Within r²SCAN, lanthanum zinc arsenide (LaZn2As2) (#164) is found to have a compression modulus of 74 GPa.